Relaxed structures from a DFT study of these cases:
- an O vacancy with added 2 H near the interface of orthorhombic HfO2(100) on amorphous SiO2
- an O vacancy near the interface of orthorhombic HfO2(100) on amorphous SiO2

They can include metastable forms and reference structures, such as a clean host or a free molecule. Learned potentials proposed many of the starting structures, and made any amorphous part.

A periodic cell (H2Hf50O173Si37), relaxed in r2SCAN:
262
Lattice="11.2608 0 0 0.0512 11.2991 0 0 0 25.829" pbc="T T T"
O 9.643 7.987 0.005
O 11.162 10.235 0.028
O 6.704 1.089 0.128
O 2.871 6.026 0.161
O 4.931 7.651 0.212
O 9.273 1.913 0.294
O 0.342 6.777 0.321
O 7.235 8.853 0.266
O 4.856 4.151 0.411
O 2.449 10.93 0.388
Hf 2.405 1.851 0.945
Hf 9.078 4.124 0.951
Hf 1.092 4.97 0.963
Hf 3.547 9.307 1.091
Hf 11.252 8.589 1.186
Hf 6.806 10.703 1.247
Hf 5.878 2.802 1.346
Hf 4.618 5.883 1.285
Hf 10.427 0.624 1.434
Hf 8.196 7.391 1.403
O 8.757 10.711 1.744
O 4.227 1.603 1.777
O 10.87 3.688 1.837
O 6.558 6.189 1.864
O 1.854 8.43 1.886
O 0.955 1.096 2.443
O 7.675 3.326 2.409
O 2.022 3.397 2.433
O 5.322 10.057 2.391
O 8.864 5.593 2.568
O 4.156 7.884 2.639
O 9.894 7.911 2.552
O 6.473 1.019 2.707
O 3.214 5.57 2.65
O 10.998 10.201 2.669
O 0.722 6.112 2.937
O 5.296 3.997 3.026
O 7.483 8.632 2.997
O 3.024 10.676 3.021
O 9.769 1.622 3.113
Hf 4.608 0.519 3.599
Hf 0.274 2.842 3.613
Hf 7.037 5.103 3.638
Hf 2.422 7.305 3.609
Hf 9.238 9.672 3.706
Hf 7.921 1.818 4.009
Hf 3.427 4.062 4.012
Hf 10.271 6.287 4.009
Hf 5.637 8.565 3.961
Hf 1.266 10.845 3.973
O 3.487 1.958 4.46
O 10.311 4.224 4.511
O 5.802 6.501 4.465
O 1.247 8.756 4.497
O 8.056 11.059 4.528
O 0.509 1.29 5.012
O 7.275 3.562 5.042
O 9.527 8.086 5.043
O 5.041 10.32 5.012
O 2.736 5.806 5.093
O 1.681 3.531 5.215
O 8.441 5.81 5.192
O 3.913 8.051 5.227
O 10.667 10.35 5.242
O 6.13 1.305 5.276
O 4.65 4.243 5.718
O 0.169 6.516 5.72
O 6.907 8.795 5.693
O 2.449 11.048 5.721
O 9.121 2.022 5.751
Hf 2.331 1.79 6.281
Hf 9.074 4.079 6.275
Hf 4.556 6.33 6.264
Hf 0.055 8.611 6.252
Hf 6.809 10.878 6.267
Hf 10.329 0.638 6.593
Hf 1.357 5.112 6.628
Hf 8.083 7.403 6.579
Hf 3.61 9.629 6.598
Hf 5.836 2.865 6.659
O 6.408 6.185 7.078
O 1.887 8.51 7.133
O 4.135 1.729 7.229
O 10.903 3.957 7.153
O 8.63 10.781 7.157
O 0.839 1.125 7.566
O 3.139 5.633 7.642
O 9.866 7.936 7.635
O 5.346 10.201 7.621
O 7.616 3.45 7.693
O 8.776 5.669 7.82
O 4.266 7.936 7.827
O 10.971 10.173 7.803
O 6.57 1.156 7.885
O 1.991 3.365 7.909
O 0.764 6.224 8.331
O 7.495 8.461 8.335
O 9.754 1.784 8.394
O 5.255 3.958 8.417
O 3.06 10.729 8.39
Hf 2.506 7.364 8.829
Hf 0.192 2.883 8.917
Hf 6.93 5.235 8.873
Hf 9.105 9.713 8.852
Hf 4.833 0.531 8.992
Hf 1.207 10.771 9.102
Hf 10.185 6.432 9.167
Hf 7.917 1.96 9.296
Hf 3.438 3.941 9.32
Hf 5.683 8.797 9.284
O 5.703 6.596 9.675
O 1.226 8.699 9.672
O 10.337 4.376 9.852
O 8.376 0.032 10.015
O 3.543 1.905 10.025
O 0.642 1.216 10.055
O 2.739 5.752 10.188
O 9.582 8.162 10.241
O 10.669 10.337 10.335
O 7.282 3.73 10.376
O 8.403 5.973 10.377
O 6.161 1.471 10.498
O 3.799 8.118 10.505
O 1.596 3.487 10.598
O 4.706 10.438 10.577
O 4.642 4.272 11.032
O 0.109 6.629 11.006
O 6.923 8.881 10.982
O 2.089 10.739 11.148
O 9.105 2.245 11.157
Hf 4.487 6.346 11.356
Hf 0.121 8.729 11.38
Hf 2.149 1.497 11.461
Hf 9.014 4.278 11.475
Hf 6.718 10.896 11.453
Hf 9.871 0.412 11.64
Hf 1.221 5.216 11.762
Hf 8.197 7.53 11.823
Hf 5.918 3.035 12.03
Hf 3.574 9.562 12.045
O 6.372 6.295 12.141
H 1.881 8.382 12.258
O 10.819 3.99 12.502
O 0.265 1.463 12.58
O 8.414 10.985 12.567
O 2.973 5.847 12.726
O 9.878 8.154 12.834
O 10.989 10.28 12.93
O 3.388 0.788 12.982
O 6.035 1.24 12.977
O 8.761 5.783 12.976
O 4.608 7.716 13.084
O 1.899 3.246 13.222
O 7.455 3.769 13.205
O 5.2 10.278 13.159
Si 0.28 2.852 13.369
O 4.517 3.333 13.513
Si 6.074 7.176 13.542
O 7.291 8.185 13.563
Si 4.819 0.472 13.728
O 0.797 5.877 13.709
Si 10.266 9.252 13.97
Si 7.782 5.123 14.119
Si 2.286 6.098 14.227
O 2.568 9.867 14.173
H 2.268 10.789 14.208
Si 3.162 3.471 14.328
O 6.423 5.946 14.593
O 11.024 2.678 14.845
O 0.259 8.627 14.8
O 2.916 4.878 15.084
O 2.582 7.441 15.08
O 9.165 9.606 15.097
Si 1.789 8.824 15.212
O 4.788 0.695 15.357
O 2.85 2.332 15.446
O 8.666 4.976 15.466
O 0.436 0.286 15.946
Si 11.059 1.761 16.168
Si 4.117 1.839 16.325
O 9.476 7.354 16.42
O 5.04 3.181 16.486
O 9.513 1.528 16.578
Si 9.159 8.94 16.589
Si 9.386 5.763 16.693
O 1.76 9.46 16.703
O 10.791 5.009 17.008
Si 0.551 10.461 17.147
O 7.488 3.079 17.232
O 0.577 2.627 17.288
O 7.739 9.153 17.386
O 10.397 9.681 17.366
Si 6.038 3.6 17.69
O 3.701 1.393 17.835
Si 8.669 2.162 17.802
Si 11.057 3.809 18.082
O 6.098 5.171 18.101
O 8.636 5.567 18.097
O 0.903 11.295 18.484
O 8.003 0.959 18.634
O 9.703 3.088 18.651
Si 7.043 8.911 18.861
O 5.572 2.769 18.995
Si 7.33 5.811 18.979
O 5.43 9.052 19.148
Si 4.271 1.864 19.303
O 0.671 4.322 19.31
O 7.296 7.382 19.264
O 1.263 6.897 19.663
Si 8.399 0.097 19.938
O 7.764 9.942 19.877
Si 0.318 10.94 19.956
O 10.03 11.267 20.01
O 4.744 0.563 20.111
O 0.524 9.359 20.061
O 3.3 2.675 20.338
Si 1.157 5.43 20.349
O 7.465 5.067 20.399
O 3.062 8.733 20.387
Si 1.531 8.226 20.556
Si 4.67 8.786 20.581
O 2.629 5.104 20.895
O 0.974 0.475 21.12
O 7.954 0.913 21.231
O 5.08 4.37 21.163
O 5.178 7.434 21.317
Si 3.571 3.912 21.394
O 0.177 5.51 21.639
Si 4.691 0.194 21.694
Si 6.575 4.631 21.673
O 5.059 9.921 21.675
O 1.063 7.929 22.08
O 3.256 0.46 22.319
O 7.214 3.277 22.252
Si 7.23 1.682 22.415
Si 1.689 0.688 22.54
O 5.74 1.077 22.547
O 6.487 5.78 22.812
Si 0.446 6.606 22.812
Si 5.451 7.029 22.868
O 3.388 3.676 22.993
O 1.395 2.165 23.13
O 4.07 6.695 23.62
O 1.244 10.901 23.645
O 10.346 6.759 23.659
O 6.161 8.23 23.718
O 8.1 1.415 23.757
O 1.609 6.198 23.839
Si 2.523 2.866 24.111
Si 2.811 6.961 24.642
O 3.319 1.744 24.935
O 2.639 8.49 25.136
Si 5.862 8.688 25.223
Si 1.149 11.078 25.234
Si 7.907 1.932 25.251
Si 10.144 6.438 25.253
O 1.887 3.591 25.474
O 10.641 4.79 25.505
O 7.416 3.433 25.603
O 5.191 10.113 25.604
O 0.589 1.247 25.749
O 8.598 5.894 25.798

A periodic cell (H2Hf50O173Si37), relaxed in r2SCAN:
262
Lattice="11.2608 0 0 0.0512 11.2991 0 0 0 25.829" pbc="T T T"
O 9.629 7.979 0.007
O 11.147 10.227 0.029
O 6.69 1.076 0.143
O 2.86 6.013 0.174
O 4.92 7.637 0.222
O 9.256 1.907 0.307
O 0.324 6.764 0.332
O 7.221 8.844 0.272
O 4.838 4.136 0.425
O 2.433 10.915 0.392
Hf 2.392 1.84 0.949
Hf 9.06 4.116 0.954
Hf 1.075 4.954 0.954
Hf 3.529 9.289 1.088
Hf 11.236 8.581 1.187
Hf 4.604 5.868 1.296
Hf 6.79 10.688 1.258
Hf 10.414 0.613 1.438
Hf 5.862 2.788 1.358
Hf 8.182 7.381 1.405
O 8.741 10.701 1.749
O 4.21 1.589 1.79
O 10.853 3.68 1.84
O 6.544 6.177 1.871
O 1.837 8.417 1.892
O 7.659 3.316 2.421
O 2.006 3.391 2.434
O 5.305 10.05 2.407
O 0.938 1.088 2.454
O 8.849 5.585 2.571
O 4.138 7.878 2.649
O 9.879 7.901 2.553
O 6.451 1.011 2.725
O 3.205 5.563 2.668
O 10.985 10.189 2.672
O 5.278 3.986 3.038
O 0.708 6.1 2.951
O 7.465 8.619 3.003
O 3.006 10.665 3.033
O 9.754 1.61 3.122
Hf 4.583 0.506 3.61
Hf 0.251 2.837 3.613
Hf 7.02 5.094 3.641
Hf 2.402 7.294 3.613
Hf 9.225 9.659 3.71
Hf 7.906 1.804 4.018
Hf 3.405 4.054 4.019
Hf 10.252 6.277 4.013
Hf 5.615 8.558 3.968
Hf 1.248 10.832 3.982
O 3.467 1.953 4.467
O 10.276 4.212 4.51
O 5.779 6.492 4.475
O 1.225 8.737 4.503
O 8.042 11.045 4.529
O 0.493 1.283 5.025
O 9.507 8.074 5.044
O 5.022 10.317 5.037
O 7.251 3.552 5.053
O 2.714 5.801 5.114
O 1.651 3.534 5.212
O 8.411 5.805 5.192
O 3.902 8.049 5.249
O 10.655 10.335 5.247
O 6.134 1.29 5.309
O 4.631 4.239 5.728
O 0.143 6.499 5.739
O 6.887 8.789 5.696
O 2.429 11.03 5.73
O 9.104 2.008 5.761
Hf 2.281 1.789 6.274
Hf 9.046 4.066 6.275
Hf 4.531 6.321 6.266
Hf 0.053 8.595 6.257
Hf 6.809 10.854 6.283
Hf 10.307 0.621 6.604
Hf 8.058 7.398 6.58
Hf 3.619 9.637 6.625
Hf 5.818 2.859 6.66
Hf 1.337 5.107 6.652
O 10.879 3.94 7.145
O 6.368 6.201 7.105
O 1.887 8.501 7.143
O 4.098 1.708 7.195
O 8.627 10.767 7.156
O 0.824 1.115 7.597
O 9.836 7.919 7.619
O 7.593 3.414 7.706
O 3.124 5.637 7.677
O 5.389 10.198 7.687
O 8.706 5.649 7.792
O 10.989 10.15 7.802
O 1.977 3.366 7.898
O 4.247 7.944 7.856
O 6.488 1.143 7.953
O 7.474 8.511 8.341
O 9.732 1.7 8.414
O 5.219 3.932 8.417
O 0.74 6.209 8.379
O 3.053 10.755 8.375
Hf 0.171 2.868 8.92
Hf 6.884 5.196 8.894
Hf 2.491 7.381 8.869
Hf 9.191 9.691 8.868
Hf 4.714 0.628 8.958
Hf 10.109 6.367 9.138
Hf 1.196 10.778 9.153
Hf 7.907 1.921 9.334
Hf 3.397 4.026 9.333
Hf 5.669 8.67 9.3
O 10.18 4.265 9.739
O 5.626 6.59 9.67
O 1.202 8.682 9.696
O 8.221 11.199 9.933
O 3.514 1.97 9.966
O 0.592 1.224 10.111
O 2.73 5.798 10.23
O 9.547 8.131 10.201
O 8.305 5.95 10.342
O 10.677 10.294 10.341
O 5.05 10.422 10.336
O 7.26 3.691 10.389
O 6.149 1.435 10.58
O 1.564 3.547 10.576
O 3.795 8.191 10.57
O 6.963 8.924 10.948
O 4.629 4.293 11.041
O 2.292 10.899 11.011
O 9.098 2.183 11.149
O 10.943 6.368 11.057
Hf 4.427 6.395 11.44
Hf 0.156 8.454 11.434
Hf 2.161 1.59 11.473
Hf 9.023 4.269 11.456
Hf 10.006 0.388 11.648
Hf 6.778 10.935 11.644
Hf 1.204 5.332 11.838
H 1.559 7.222 11.793
Hf 8.216 7.522 11.813
Hf 5.904 3.046 12.054
O 6.352 6.347 12.13
Hf 3.51 9.705 12.177
H 1.801 8.889 12.255
O 10.802 3.977 12.507
O 0.299 1.468 12.607
O 8.486 11.024 12.57
O 3.528 0.83 12.854
O 3.054 5.771 12.854
O 9.875 8.147 12.872
O 10.998 10.282 12.898
O 8.748 5.789 12.953
O 6.142 1.28 13.089
O 4.613 7.769 13.109
O 5.311 10.341 13.12
O 1.905 3.243 13.227
O 7.437 3.796 13.195
Si 0.281 2.866 13.394
O 4.516 3.32 13.546
Si 6.082 7.229 13.538
O 7.299 8.241 13.521
Si 4.867 0.514 13.757
O 0.827 5.843 13.788
Si 10.359 9.259 13.979
Si 7.782 5.143 14.11
O 2.807 9.8 14.071
Si 2.32 6.069 14.329
Si 3.155 3.457 14.358
O 6.447 6 14.586
O 0.41 8.656 14.708
O 11.023 2.686 14.867
Si 1.973 8.896 15.094
O 9.26 9.597 15.117
O 2.893 4.818 15.183
O 2.62 7.404 15.158
O 4.803 0.689 15.378
O 2.839 2.28 15.434
O 8.674 4.971 15.445
O 0.401 0.284 15.953
Si 11.039 1.749 16.182
Si 4.096 1.817 16.339
O 9.53 7.33 16.399
O 5.007 3.171 16.502
O 9.483 1.545 16.582
Si 9.252 8.919 16.603
O 1.884 9.521 16.605
Si 9.398 5.746 16.68
O 10.788 4.978 17.012
Si 0.65 10.437 17.106
O 7.461 3.085 17.241
O 0.557 2.595 17.32
O 7.832 9.137 17.411
O 10.518 9.613 17.369
Si 6.009 3.599 17.7
O 3.68 1.378 17.848
Si 8.645 2.17 17.811
Si 11.045 3.789 18.098
O 6.078 5.171 18.113
O 8.618 5.566 18.069
O 1.01 11.229 18.474
O 7.974 0.973 18.654
O 9.678 3.091 18.667
Si 7.098 8.905 18.872
O 5.548 2.765 19.005
Si 7.328 5.804 18.973
O 5.479 9.051 19.152
Si 4.254 1.85 19.311
O 0.662 4.312 19.322
O 7.321 7.372 19.283
O 1.27 6.889 19.672
O 10.024 0.002 19.911
Si 8.439 0.101 19.929
O 7.813 9.938 19.892
Si 0.358 10.926 19.923
O 4.729 0.544 20.11
O 0.517 9.346 20.11
O 3.289 2.655 20.358
O 7.463 5.051 20.389
Si 1.157 5.421 20.353
O 3.078 8.728 20.368
Si 1.549 8.218 20.563
Si 4.69 8.776 20.569
O 2.626 5.089 20.906
O 0.991 0.463 21.109
O 5.08 4.349 21.174
O 8.033 0.892 21.256
O 5.177 7.42 21.316
Si 3.568 3.897 21.403
O 0.175 5.505 21.645
Si 4.698 0.176 21.691
Si 6.58 4.613 21.666
O 5.071 9.904 21.674
O 1.111 7.904 22.096
O 7.23 3.261 22.241
O 3.27 0.438 22.34
Si 7.257 1.666 22.406
Si 1.697 0.669 22.532
O 5.766 1.059 22.519
O 6.487 5.764 22.808
Si 0.455 6.595 22.818
Si 5.447 7.01 22.866
O 3.389 3.665 23.005
O 1.4 2.145 23.13
O 4.067 6.676 23.625
O 1.238 10.891 23.645
O 10.352 6.76 23.663
O 6.152 8.21 23.726
O 8.094 1.406 23.772
O 1.601 6.168 23.86
Si 2.52 2.851 24.113
Si 2.807 6.939 24.645
O 3.314 1.734 24.95
O 2.632 8.469 25.141
Si 5.85 8.672 25.227
Si 1.136 11.069 25.232
Si 7.891 1.922 25.262
Si 10.132 6.43 25.251
O 1.873 3.577 25.474
O 10.623 4.778 25.504
O 7.396 3.421 25.616
O 5.177 10.097 25.614
O 0.576 1.237 25.755
O 8.584 5.887 25.798

A periodic cell (H2Hf50O173Si37), relaxed in r2SCAN:
262
Lattice="11.2608 0 0 0.0512 11.2991 0 0 0 25.829" pbc="T T T"
O 9.646 7.978 -0.001
O 11.161 10.226 0.032
O 6.721 1.071 0.138
O 2.874 6.015 0.128
O 4.926 7.653 0.206
O 9.285 1.897 0.286
O 0.343 6.764 0.317
O 7.235 8.852 0.262
O 4.878 4.142 0.388
O 2.45 10.921 0.38
Hf 2.406 1.84 0.938
Hf 9.08 4.111 0.937
Hf 1.104 4.962 0.957
Hf 3.55 9.309 1.095
Hf 11.256 8.576 1.179
Hf 5.885 2.788 1.334
Hf 4.619 5.871 1.256
Hf 6.821 10.691 1.266
Hf 10.434 0.61 1.439
Hf 8.192 7.392 1.395
O 8.774 10.699 1.749
O 4.233 1.593 1.766
O 10.873 3.687 1.826
O 6.544 6.21 1.867
O 1.857 8.413 1.887
O 7.671 3.316 2.4
O 2.026 3.387 2.411
O 5.321 10.046 2.388
O 0.964 1.082 2.45
O 9.892 7.903 2.546
O 3.189 5.559 2.596
O 8.836 5.584 2.551
O 4.168 7.873 2.649
O 6.469 1.01 2.726
O 11.025 10.177 2.675
O 0.717 6.101 2.948
O 5.294 4.015 2.996
O 7.492 8.639 2.998
O 3.024 10.656 3.003
O 9.778 1.611 3.111
Hf 4.584 0.515 3.593
Hf 0.277 2.845 3.602
Hf 7.019 5.103 3.628
Hf 2.438 7.288 3.588
Hf 9.278 9.656 3.726
Hf 7.934 1.818 4.007
Hf 3.43 4.067 3.985
Hf 10.236 6.261 3.973
Hf 5.649 8.567 3.962
Hf 1.27 10.842 3.995
O 3.518 2 4.437
O 10.248 4.183 4.468
O 5.783 6.506 4.476
O 1.288 8.701 4.542
O 8.1 11.059 4.522
O 0.525 1.292 4.998
O 7.281 3.563 5.032
O 5.097 10.339 4.998
O 2.779 5.801 5.057
O 9.537 8.08 5.056
O 1.675 3.562 5.173
O 8.402 5.817 5.19
O 6.174 1.316 5.304
O 3.92 8.111 5.272
O 10.729 10.322 5.252
O 4.685 4.264 5.699
O 11.267 6.393 5.721
O 6.935 8.786 5.694
O 2.563 11.121 5.655
O 9.113 2.003 5.775
Hf 4.534 6.345 6.24
Hf 6.856 10.876 6.242
Hf 2.315 1.843 6.255
Hf 9.09 4.067 6.259
Hf 0.167 8.443 6.257
Hf 10.344 0.595 6.577
Hf 5.857 2.897 6.634
Hf 1.355 5.177 6.634
Hf 8.12 7.397 6.572
Hf 3.692 9.736 6.618
O 10.884 3.885 7.14
O 6.372 6.247 7.127
O 4.157 1.772 7.172
O 8.633 10.773 7.171
O 1.836 9.077 7.343
O 0.855 1.09 7.515
O 5.45 10.217 7.633
O 7.627 3.457 7.707
O 3.237 5.528 7.71
O 9.907 7.897 7.676
O 8.727 5.671 7.831
O 10.93 10.189 7.842
O 6.566 1.172 7.94
O 2.018 3.343 7.905
O 4.189 7.987 7.861
O 7.52 8.519 8.351
O 3.181 10.927 8.418
O 9.776 1.708 8.457
O 5.272 3.932 8.46
O 0.676 5.962 8.486
Hf 2.299 7.305 8.454
Hf 4.79 0.73 8.944
Hf 0.211 2.874 8.888
Hf 6.884 5.237 8.886
Hf 9.212 9.709 8.853
Hf 1.299 10.665 9.021
Hf 10.12 6.367 9.209
Hf 5.719 8.708 9.233
Hf 7.945 1.961 9.303
Hf 3.406 4.104 9.324
O 5.625 6.661 9.705
O 10.223 4.289 9.84
O 1.374 8.633 9.79
O 0.797 1.184 9.978
O 8.304 11.223 9.992
O 3.629 2.005 10.084
O 2.745 5.921 10.227
O 5.235 10.485 10.2
O 9.588 8.167 10.268
O 10.742 10.334 10.333
O 7.278 3.728 10.386
O 8.354 5.975 10.406
H 2.966 8.507 10.426
O 6.225 1.475 10.579
O 1.604 3.551 10.564
O 3.863 8.398 10.837
O 6.965 8.916 10.966
O 4.646 4.377 11.066
O 11.287 6.593 11.07
O 9.079 2.185 11.19
O 2.245 10.742 11.156
Hf 2.188 1.494 11.428
Hf 0.106 8.688 11.41
Hf 9 4.254 11.495
Hf 4.43 6.425 11.455
Hf 9.922 0.388 11.627
Hf 6.767 10.932 11.613
Hf 1.235 5.245 11.775
Hf 8.195 7.542 11.858
Hf 5.905 3.058 11.999
O 6.336 6.374 12.177
H 1.828 8.396 12.378
O 0.282 1.445 12.502
O 10.827 3.962 12.47
Hf 3.415 9.723 12.552
O 8.48 10.966 12.597
O 2.957 5.878 12.803
O 9.88 8.15 12.877
O 11.009 10.258 12.919
O 3.483 0.688 12.958
O 6.134 1.274 13.047
O 8.753 5.777 12.985
O 1.914 3.181 13.189
O 7.416 3.789 13.199
O 5.32 10.325 13.173
Si 0.287 2.819 13.328
O 4.588 7.746 13.266
O 4.49 3.246 13.497
Si 6.075 7.215 13.613
O 7.298 8.222 13.586
O 0.774 5.797 13.741
Si 4.905 0.528 13.786
Si 10.302 9.252 14.007
Si 7.783 5.122 14.134
Si 3.146 3.404 14.328
Si 2.238 6.049 14.319
O 2.651 9.758 14.339
O 6.449 5.964 14.627
O 11.029 2.617 14.793
O 0.273 8.634 14.843
O 2.895 4.792 15.1
O 9.171 9.618 15.103
O 2.469 7.319 15.274
Si 1.809 8.799 15.312
O 4.854 0.71 15.405
O 2.85 2.256 15.437
O 8.674 4.944 15.47
O 0.374 0.247 15.961
Si 11.043 1.738 16.145
Si 4.106 1.823 16.36
O 9.432 7.346 16.408
O 9.483 1.569 16.532
O 5.001 3.184 16.521
Si 9.126 8.936 16.59
Si 9.375 5.757 16.696
O 1.7 9.423 16.814
O 10.79 5.025 17.01
O 0.569 2.634 17.239
Si 0.494 10.448 17.178
O 7.461 3.064 17.256
O 7.689 9.141 17.362
O 10.334 9.671 17.406
Si 6.016 3.59 17.718
Si 8.67 2.162 17.792
O 3.683 1.375 17.863
Si 11.063 3.804 18.06
O 6.08 5.159 18.129
O 8.62 5.549 18.096
O 0.739 0.048 18.492
O 8.062 0.927 18.618
O 9.711 3.083 18.635
Si 7.018 8.901 18.847
O 5.562 2.747 19.018
Si 7.323 5.803 18.99
O 5.407 9.036 19.141
Si 4.258 1.848 19.33
O 0.684 4.305 19.291
O 7.292 7.377 19.256
O 1.258 6.885 19.65
Si 8.383 0.08 19.949
O 7.736 9.933 19.861
O 0.55 9.362 20.017
Si 0.29 10.938 19.977
O 4.731 0.547 20.134
O 9.999 11.213 20.148
Si 1.153 5.418 20.335
O 3.291 2.664 20.362
O 7.464 5.067 20.414
O 3.062 8.706 20.41
Si 1.524 8.216 20.54
Si 4.669 8.772 20.585
O 2.623 5.101 20.892
O 0.985 0.47 21.118
O 7.875 0.924 21.199
O 5.075 4.373 21.165
O 5.2 7.424 21.311
Si 3.567 3.914 21.401
O 0.168 5.499 21.623
Si 4.684 0.174 21.716
Si 6.568 4.629 21.685
O 5.065 9.903 21.681
O 1.018 7.932 22.056
O 3.249 0.423 22.343
O 7.194 3.272 22.272
Si 7.203 1.677 22.422
Si 1.685 0.675 22.544
O 5.716 1.069 22.579
O 6.481 5.774 22.828
Si 0.427 6.602 22.793
Si 5.454 7.031 22.867
O 3.386 3.683 23
O 1.401 2.156 23.129
O 4.061 6.715 23.603
O 1.222 10.892 23.644
O 8.097 1.393 23.747
O 10.333 6.745 23.651
O 6.165 8.231 23.719
O 1.6 6.211 23.816
Si 2.527 2.86 24.108
Si 2.8 6.968 24.624
O 3.325 1.74 24.933
O 2.625 8.49 25.137
Si 7.919 1.91 25.245
Si 10.142 6.426 25.246
Si 5.859 8.692 25.221
Si 1.146 11.066 25.233
O 1.885 3.581 25.469
O 10.639 4.781 25.494
O 7.426 3.412 25.59
O 5.189 10.115 25.61
O 0.592 1.237 25.751
O 8.594 5.887 25.795
